| Formula | Case | Theory | Remark | Shift of the conduction band minimum on doping, referenced to the host atomic cores [eV] | Conduction-band-edge spectral weight after doping [%] | Percentage contribution of beryllium to the conduction band minimum (CBM) [%] | Exchange splitting of the conduction band minimum (minority minus majority spin) [eV] |
|---|---|---|---|---|---|---|---|
| 4H-SiC (P63mc) with Be on 2.78% of the C sites (1.3×10²¹ cm⁻³) | periodic array of neutral dopants, site beside 4 Si (quasi-cubic), at the undoped r2SCAN lattice, site symmetry 3m, no spin-orbit coupling | HSE06 on r²SCAN geometries | not checked against measurements; another form is close in energy, and other methods may prefer it | 0.141 | 95 | 1.0 | 0.039 |